Simulation summary

Calculations on monoclinic LaTi2O5F (Cm) with r2SCAN meta-GGA yield a net magnetic moment of 0.0 μB/atom. With r2SCAN meta-GGA, we obtain for cubic CaMoO3 a net magnetic moment of 0.0 μB/atom. Calculations on trigonal YCd2GaS4 (P-3m1) with HSE06 hybrid DFT yield a net magnetic moment of 0.0 μB/atom. With r²SCAN+rVV10, we obtain for monoclinic NaLi2TlCl6 (C2/m) a net magnetic moment of 0.0 μB/atom. With r²SCAN+rVV10, we obtain for trigonal Be2ZrN2 (P-3m1) a net magnetic moment of 0.0 μB/atom. With r²SCAN+rVV10, we obtain for rhombohedral Be4AlAsSe4 (R3m) a net magnetic moment of 0.0 μB/atom. With r2SCAN meta-GGA, we obtain for Na2Si2O5 (Pna21) a net magnetic moment of 0.0 μB/atom. Calculations on rhombohedral NaBiCu2Cl6 (R-3) with r²SCAN+rVV10 yield a net magnetic moment of 0.0 μB/atom. With r²SCAN+rVV10, we obtain for orthorhombic SnO (tin monoxide) (Cmcm) a net magnetic moment of 0.0 μB/atom. Calculations on trigonal Ta2BCl2 (P-3m1) with r2SCAN meta-GGA yield a net magnetic moment of 0.0 μB/atom. Calculations on hexagonal BaPtSb (P-6m2) with r²SCAN+rVV10 yield a net magnetic moment of 0.0 μB/atom. With r2SCAN meta-GGA, we obtain for rhombohedral LuGaS2 (R3m) a net magnetic moment of 0.0 μB/atom.